Relaxed structures from a DFT study of CH3CNHCH adsorbed on Co/Si-terminated CoSi2(110)

They can include metastable forms and reference structures, such as a clean host or a free molecule. Learned potentials proposed many of the starting structures, and made any amorphous part.

A slab (C3Co30H5NSi60), relaxed in rev-vdW-DF2 with the first 54 atoms held:
99
Lattice="11.3475 0 0 -3.7825 10.6985 0 0 0 25" pbc="T T F"
Co 0 0 6
Si 6.935 0.446 6
Si 9.456 1.337 6
Co 5.043 1.783 6
Si 0.63 2.229 6
Si 3.152 3.12 6
Co -1.261 3.566 6
Si 5.674 4.012 6
Si 8.195 4.904 6
Co 3.783 5.349 6
Si -0.63 5.795 6
Si 1.891 6.687 6
Co -2.522 7.132 6
Si 4.413 7.578 6
Si 6.935 8.47 6
Co 2.522 8.915 6
Si -1.891 9.361 6
Si 0.63 10.253 6
Si 1.261 0.446 7.891
Co 8.195 0.892 7.891
Si 3.783 1.337 7.891
Si 6.304 2.229 7.891
Co 1.891 2.675 7.891
Si 8.826 3.12 7.891
Si 0 4.012 7.891
Co 6.935 4.458 7.891
Si 2.522 4.904 7.891
Si 5.043 5.795 7.891
Co 0.63 6.241 7.891
Si 7.565 6.687 7.891
Si -1.261 7.578 7.891
Co 5.674 8.024 7.891
Si 1.261 8.47 7.891
Si 3.782 9.361 7.891
Co -0.63 9.807 7.891
Si 6.304 10.253 7.891
Co 0 0 9.783
Si 6.935 0.446 9.783
Si 9.456 1.337 9.783
Co 5.043 1.783 9.783
Si 0.63 2.229 9.783
Si 3.152 3.12 9.783
Co -1.261 3.566 9.783
Si 5.674 4.012 9.783
Si 8.195 4.904 9.783
Co 3.783 5.349 9.783
Si -0.63 5.795 9.783
Si 1.891 6.687 9.783
Co -2.522 7.132 9.783
Si 4.413 7.578 9.783
Si 6.935 8.47 9.783
Co 2.522 8.915 9.783
Si -1.891 9.361 9.783
Si 0.63 10.253 9.783
Co 1.888 2.662 11.611
Co 6.927 4.456 11.631
Co 0.646 6.226 11.623
Si 1.249 0.451 11.725
Co 8.199 0.888 11.678
Si 3.778 1.34 11.711
Si 6.299 2.228 11.682
Si 8.834 3.124 11.691
Si -0.009 4.007 11.677
Si 2.54 4.893 11.706
Si 5.03 5.806 11.691
Si 7.544 6.68 11.65
Si -1.249 7.55 11.678
Co 5.678 8.052 11.673
Si 1.25 8.464 11.705
Si 3.765 9.37 11.691
Co -0.636 9.802 11.654
Si 6.344 10.273 11.74
Si -1.944 9.254 13.45
Si 6.869 0.451 13.546
Si 9.482 1.333 13.521
Co 5.045 1.86 13.547
Si 0.694 2.317 13.529
Si 5.69 4.057 13.534
Si 8.187 4.843 13.545
Si -0.621 5.797 13.521
Co 8.763 7.054 13.493
Si 4.378 7.581 13.522
Co 2.513 8.925 13.546
Si 3.079 3.118 13.581
Co -1.249 3.554 13.561
Co 3.786 5.357 13.576
Si 1.846 6.686 13.552
Si 6.955 8.5 13.571
Si 0.581 10.326 13.604
Co 0.084 0.061 13.735
C -0.831 9.774 14.913
C 0.949 0.397 15.404
H -0.405 8.963 15.523
N -1.609 10.661 15.729
H -0.321 1.967 16.203
C 0.25 1.094 16.544
H 2.552 0.215 16.648
H 10.87 0.39 16.981
H 0.947 1.412 17.34

A slab (C3Co30H5NSi60), relaxed in rev-vdW-DF2 with the first 54 atoms held:
99
Lattice="11.3475 0 0 -3.7825 10.6985 0 0 0 25" pbc="T T F"
Co 0 0 6
Si 6.935 0.446 6
Si 9.456 1.337 6
Co 5.043 1.783 6
Si 0.63 2.229 6
Si 3.152 3.12 6
Co -1.261 3.566 6
Si 5.674 4.012 6
Si 8.195 4.904 6
Co 3.783 5.349 6
Si -0.63 5.795 6
Si 1.891 6.687 6
Co -2.522 7.132 6
Si 4.413 7.578 6
Si 6.935 8.47 6
Co 2.522 8.915 6
Si -1.891 9.361 6
Si 0.63 10.253 6
Si 1.261 0.446 7.891
Co 8.195 0.892 7.891
Si 3.783 1.337 7.891
Si 6.304 2.229 7.891
Co 1.891 2.675 7.891
Si 8.826 3.12 7.891
Si 0 4.012 7.891
Co 6.935 4.458 7.891
Si 2.522 4.904 7.891
Si 5.043 5.795 7.891
Co 0.63 6.241 7.891
Si 7.565 6.687 7.891
Si -1.261 7.578 7.891
Co 5.674 8.024 7.891
Si 1.261 8.47 7.891
Si 3.782 9.361 7.891
Co -0.63 9.807 7.891
Si 6.304 10.253 7.891
Co 0 0 9.783
Si 6.935 0.446 9.783
Si 9.456 1.337 9.783
Co 5.043 1.783 9.783
Si 0.63 2.229 9.783
Si 3.152 3.12 9.783
Co -1.261 3.566 9.783
Si 5.674 4.012 9.783
Si 8.195 4.904 9.783
Co 3.783 5.349 9.783
Si -0.63 5.795 9.783
Si 1.891 6.687 9.783
Co -2.522 7.132 9.783
Si 4.413 7.578 9.783
Si 6.935 8.47 9.783
Co 2.522 8.915 9.783
Si -1.891 9.361 9.783
Si 0.63 10.253 9.783
Co 8.19 0.888 11.6
Co 1.888 2.667 11.604
Co 6.932 4.435 11.626
Co 0.647 6.213 11.639
Si 7.565 6.636 11.636
Si -1.228 7.538 11.636
Si 1.197 0.476 11.741
Si 3.782 1.368 11.688
Si 6.29 2.21 11.698
Si 8.842 3.119 11.689
Si -0.016 3.992 11.689
Si 2.55 4.882 11.696
Si 5.051 5.794 11.678
Si 1.246 8.459 11.667
Si 3.768 9.378 11.687
Co -0.691 9.818 11.739
Co 5.728 8.073 11.765
Si 6.327 10.314 11.751
Si 4.325 7.518 13.443
Si 0.717 10.299 13.447
Si 5.716 4.04 13.523
Si 8.211 4.881 13.537
Si -0.656 5.763 13.515
Si 1.881 6.676 13.522
Co 8.827 7.095 13.466
Co 2.5 8.908 13.536
Si -1.916 9.271 13.544
Si 6.955 0.481 13.575
Si 9.237 1.397 13.566
Co 5.034 1.812 13.564
Si 0.746 2.408 13.569
Si 3.091 3.088 13.591
Co 10.096 3.518 13.595
Co 3.796 5.318 13.563
Si 7.016 8.464 13.607
Co 11.238 0.255 13.76
C -2.327 10.402 14.967
C 6.729 9.547 15.143
H 2.139 0.409 15.447
H 4.611 9.401 15.528
N -3.516 10.22 15.668
C 5.551 9.55 16.075
H 0.133 0.03 16.551
H 5.468 10.501 16.631
H 5.649 8.722 16.798

A slab (C3Co30H5NSi60), relaxed in rev-vdW-DF2 with the first 54 atoms held:
99
Lattice="11.3475 0 0 -3.7825 10.6985 0 0 0 25" pbc="T T F"
Co 0 0 6
Si 6.935 0.446 6
Si 9.456 1.337 6
Co 5.043 1.783 6
Si 0.63 2.229 6
Si 3.152 3.12 6
Co -1.261 3.566 6
Si 5.674 4.012 6
Si 8.195 4.904 6
Co 3.783 5.349 6
Si -0.63 5.795 6
Si 1.891 6.687 6
Co -2.522 7.132 6
Si 4.413 7.578 6
Si 6.935 8.47 6
Co 2.522 8.915 6
Si -1.891 9.361 6
Si 0.63 10.253 6
Si 1.261 0.446 7.891
Co 8.195 0.892 7.891
Si 3.783 1.337 7.891
Si 6.304 2.229 7.891
Co 1.891 2.675 7.891
Si 8.826 3.12 7.891
Si 0 4.012 7.891
Co 6.935 4.458 7.891
Si 2.522 4.904 7.891
Si 5.043 5.795 7.891
Co 0.63 6.241 7.891
Si 7.565 6.687 7.891
Si -1.261 7.578 7.891
Co 5.674 8.024 7.891
Si 1.261 8.47 7.891
Si 3.782 9.361 7.891
Co -0.63 9.807 7.891
Si 6.304 10.253 7.891
Co 0 0 9.783
Si 6.935 0.446 9.783
Si 9.456 1.337 9.783
Co 5.043 1.783 9.783
Si 0.63 2.229 9.783
Si 3.152 3.12 9.783
Co -1.261 3.566 9.783
Si 5.674 4.012 9.783
Si 8.195 4.904 9.783
Co 3.783 5.349 9.783
Si -0.63 5.795 9.783
Si 1.891 6.687 9.783
Co -2.522 7.132 9.783
Si 4.413 7.578 9.783
Si 6.935 8.47 9.783
Co 2.522 8.915 9.783
Si -1.891 9.361 9.783
Si 0.63 10.253 9.783
Co 8.212 0.913 11.634
Co 6.906 4.458 11.606
Co 0.675 6.231 11.614
Si 1.25 0.452 11.68
Si 3.776 1.33 11.686
Si 6.288 2.215 11.674
Co 1.886 2.687 11.68
Si 8.823 3.15 11.697
Si -0.011 4.029 11.695
Si 2.571 4.915 11.73
Si 5.033 5.799 11.705
Si 7.578 6.663 11.72
Si -1.241 7.541 11.689
Co 5.682 8.019 11.681
Si 1.248 8.47 11.666
Si 3.787 9.385 11.683
Co -0.671 9.792 11.654
Si 6.305 10.244 11.703
Si 6.937 0.46 13.504
Si 9.469 1.385 13.527
Si 0.557 2.249 13.527
Si 3.178 3.141 13.532
Si 5.747 3.96 13.536
Si 4.336 7.664 13.527
Co 2.449 8.958 13.506
Si 0.578 10.271 13.524
Co -3.764 10.696 13.529
Co 5.03 1.776 13.557
Co -1.29 3.676 13.575
Si 8.045 4.815 13.598
Si -0.403 5.827 13.606
Si 1.922 6.685 13.583
Co -2.41 6.961 13.56
Si 7.001 8.351 13.599
Si -1.937 9.259 13.564
Co 3.884 5.376 13.674
C 5.592 7.887 14.989
C 4.942 5.531 15.23
N 5.632 6.609 15.639
H 5.418 9.978 15.562
H 5.01 4.725 15.978
C 5.437 8.986 16.033
H 6.17 6.553 16.511
H 4.502 8.854 16.604
H 6.286 8.976 16.74

A slab (C3Co30H5NSi60), relaxed in rev-vdW-DF2 with the first 54 atoms held:
99
Lattice="11.3475 0 0 -3.7825 10.6985 0 0 0 25" pbc="T T F"
Co 0 0 6
Si 6.935 0.446 6
Si 9.456 1.337 6
Co 5.043 1.783 6
Si 0.63 2.229 6
Si 3.152 3.12 6
Co -1.261 3.566 6
Si 5.674 4.012 6
Si 8.195 4.904 6
Co 3.783 5.349 6
Si -0.63 5.795 6
Si 1.891 6.687 6
Co -2.522 7.132 6
Si 4.413 7.578 6
Si 6.935 8.47 6
Co 2.522 8.915 6
Si -1.891 9.361 6
Si 0.63 10.253 6
Si 1.261 0.446 7.891
Co 8.195 0.892 7.891
Si 3.783 1.337 7.891
Si 6.304 2.229 7.891
Co 1.891 2.675 7.891
Si 8.826 3.12 7.891
Si 0 4.012 7.891
Co 6.935 4.458 7.891
Si 2.522 4.904 7.891
Si 5.043 5.795 7.891
Co 0.63 6.241 7.891
Si 7.565 6.687 7.891
Si -1.261 7.578 7.891
Co 5.674 8.024 7.891
Si 1.261 8.47 7.891
Si 3.782 9.361 7.891
Co -0.63 9.807 7.891
Si 6.304 10.253 7.891
Co 0 0 9.783
Si 6.935 0.446 9.783
Si 9.456 1.337 9.783
Co 5.043 1.783 9.783
Si 0.63 2.229 9.783
Si 3.152 3.12 9.783
Co -1.261 3.566 9.783
Si 5.674 4.012 9.783
Si 8.195 4.904 9.783
Co 3.783 5.349 9.783
Si -0.63 5.795 9.783
Si 1.891 6.687 9.783
Co -2.522 7.132 9.783
Si 4.413 7.578 9.783
Si 6.935 8.47 9.783
Co 2.522 8.915 9.783
Si -1.891 9.361 9.783
Si 0.63 10.253 9.783
Co 8.193 0.9 11.606
Co 6.922 4.455 11.606
Co 5.677 8.028 11.626
Si 1.246 0.435 11.687
Si 3.826 1.32 11.701
Si 6.287 2.225 11.721
Co 1.9 2.681 11.707
Si 8.82 3.129 11.698
Si -0.021 4.019 11.691
Si 2.552 4.92 11.729
Si 5.022 5.803 11.704
Co 0.637 6.24 11.654
Si 7.571 6.677 11.693
Si -1.269 7.576 11.696
Si 1.277 8.478 11.684
Si 3.778 9.364 11.69
Co -0.623 9.813 11.671
Si 6.3 10.259 11.692
Si 6.996 0.458 13.532
Si 0.517 2.193 13.462
Si 3.161 3.05 13.49
Si 5.744 4.071 13.532
Si -0.645 5.785 13.517
Si 1.91 6.719 13.512
Si 4.437 7.569 13.532
Si 6.896 8.438 13.539
Si -1.921 9.351 13.52
Si 0.663 10.296 13.529
Si 9.386 1.312 13.574
Co 10.05 3.569 13.567
Si 8.116 4.887 13.582
Co 8.818 7.121 13.563
Co 2.526 8.931 13.557
Co 7.54 10.682 13.566
Co 5.068 1.825 13.712
Co 3.787 5.357 13.675
C 3.133 3.939 15.104
C 4.971 2.404 15.527
H 2.267 4.322 15.648
N 4.084 3.307 15.957
H 6.955 2.224 16.327
H 5.935 0.81 16.598
C 5.928 1.91 16.574
H 4.13 3.622 16.932
H 5.679 2.284 17.584

A slab (C3Co30H5NSi60), relaxed in rev-vdW-DF2 with the first 54 atoms held:
99
Lattice="11.3475 0 0 -3.7825 10.6985 0 0 0 25" pbc="T T F"
Co 0 0 6
Si 6.935 0.446 6
Si 9.456 1.337 6
Co 5.043 1.783 6
Si 0.63 2.229 6
Si 3.152 3.12 6
Co -1.261 3.566 6
Si 5.674 4.012 6
Si 8.195 4.904 6
Co 3.783 5.349 6
Si -0.63 5.795 6
Si 1.891 6.687 6
Co -2.522 7.132 6
Si 4.413 7.578 6
Si 6.935 8.47 6
Co 2.522 8.915 6
Si -1.891 9.361 6
Si 0.63 10.253 6
Si 1.261 0.446 7.891
Co 8.195 0.892 7.891
Si 3.783 1.337 7.891
Si 6.304 2.229 7.891
Co 1.891 2.675 7.891
Si 8.826 3.12 7.891
Si 0 4.012 7.891
Co 6.935 4.458 7.891
Si 2.522 4.904 7.891
Si 5.043 5.795 7.891
Co 0.63 6.241 7.891
Si 7.565 6.687 7.891
Si -1.261 7.578 7.891
Co 5.674 8.024 7.891
Si 1.261 8.47 7.891
Si 3.782 9.361 7.891
Co -0.63 9.807 7.891
Si 6.304 10.253 7.891
Co 0 0 9.783
Si 6.935 0.446 9.783
Si 9.456 1.337 9.783
Co 5.043 1.783 9.783
Si 0.63 2.229 9.783
Si 3.152 3.12 9.783
Co -1.261 3.566 9.783
Si 5.674 4.012 9.783
Si 8.195 4.904 9.783
Co 3.783 5.349 9.783
Si -0.63 5.795 9.783
Si 1.891 6.687 9.783
Co -2.522 7.132 9.783
Si 4.413 7.578 9.783
Si 6.935 8.47 9.783
Co 2.522 8.915 9.783
Si -1.891 9.361 9.783
Si 0.63 10.253 9.783
Co 1.896 2.662 11.605
Co 0.638 6.23 11.62
Co -0.642 9.803 11.605
Si 1.245 0.44 11.721
Co 8.203 0.894 11.686
Si 3.788 1.329 11.702
Si 6.29 2.233 11.7
Si 8.842 3.127 11.685
Si -0.001 4.001 11.69
Co 6.939 4.465 11.653
Si 2.528 4.889 11.695
Si 5.029 5.777 11.692
Si 7.601 6.689 11.731
Si -1.269 7.558 11.704
Co 5.686 8.022 11.706
Si 1.252 8.47 11.685
Si 3.766 9.361 11.681
Si 6.326 10.286 11.695
Si 6.873 0.429 13.498
Si 9.537 1.327 13.514
Si 0.694 2.263 13.543
Si 5.664 4.009 13.525
Si 8.229 4.88 13.518
Si -0.612 5.819 13.531
Si 4.3 7.536 13.467
Si 6.897 8.524 13.491
Si -1.794 9.358 13.533
Co 5.021 1.785 13.572
Si 3.078 3.087 13.566
Co -1.245 3.558 13.556
Co 3.763 5.319 13.571
Si 1.834 6.658 13.555
Co 2.487 8.912 13.551
Si 0.557 10.232 13.584
Co -2.509 7.125 13.677
Co -3.735 10.673 13.709
C 7.441 7.813 15.102
C -3.44 10.163 15.523
H 7.007 6.972 15.648
N 7.784 8.904 15.955
H 1.781 0.837 16.331
C 0.778 0.45 16.57
H 0.103 1.319 16.583
H 8.014 8.689 16.93
H 0.804 0.007 17.582
